Within r2SCAN on r2SCAN+rVV10 geometries, an F atom (in F5Mo; bonded to Mo; F-Mo 1.81 Å; one of 3 alike) of reacted MoF6 (split into F5Mo (on Hf and O) and F (on Hf)) on F-terminated monoclinic HfO2(001) (7.6 bridging F/nm²) (coverage 0.95 per nm²) (remark: one of several forms of this termination; the surface is metastable, as it has a lower form; other products may be lower; less sure, as electrons probably drifted into a level that the hole pulls down) is found to have a Bader charge on core-ionised F, counting the hole's positive charge of 0.06 e and a core-hole-induced increase in the adsorbate's Bader electron count (overestimates CT) of 0.31.

Within r2SCAN on r2SCAN+rVV10 geometries, an F atom (in F5Mo; bonded to Mo, and to In of the surface; F-Mo 1.95 Å, F-surface In 2.23 Å) of reacted MoF6 (split into F5MoO (with O from the slab, on In) and F (on In)) on fluorinated bixbyite In2O3(111) with a bridging fluorine density of 3.4 × 10¹⁴ cm⁻² (coverage 0.56 per nm²) (remark: other products may be lower) is found to have a Bader charge on F in the ground state of -0.68 e, a Bader charge on core-ionised F, counting the hole's positive charge of 0.00 e and a core-hole-induced increase in the adsorbate's Bader electron count (overestimates CT) of 0.23.

Within r2SCAN meta-GGA, a single F atom inserted into amorphous W36Si14N50 (in one cell, at the most stable site, with nearby atoms Si 1.62, Si 2.47, N 2.53 Å away) (remark: a most stable site has a host atom moved to another place, and a lower one may have been missed; a learned potential made the glass) is found to have a Bader atomic charge q(F) of -0.89 e, a F partial volume (approx.) of 5.1 Å^3 and a max. displacement u_max of the host atoms (reached by N) of 2.94 Å.

Within r2SCAN on r2SCAN+rVV10 geometries, an F atom (bonded to Si of the surface; F-surface Si 1.57 Å) of reacted MoF6 (split into F3Mo (on N) and 3 × F (on Si)) on bare β-Si3N4(0001) (coverage 0.67 per nm²) (remark: the surface is metastable, as it has a lower form; other products may be lower) is found to have a Bader charge on F in the ground state of -0.84 e, a Bader charge on core-ionised F, counting the hole's positive charge of -0.02 e and a core-hole-induced increase in the adsorbate's Bader electron count (overestimates CT) of 0.15.

Within r2SCAN on r2SCAN+rVV10 geometries, an F atom (in FN; bonded to N) of reacted NF3 (split into FN (on As and Ga) and 2 × F (on Ga)) on bare GaAs(110) (coverage 0.74 per nm²) (remark: other products may be lower; less sure, as electrons probably drifted into a level that the hole pulls down) is found to have a Bader charge on core-ionised F, counting the hole's positive charge of 0.15 e and a core-hole-induced increase in the adsorbate's Bader electron count (overestimates CT) of 0.66.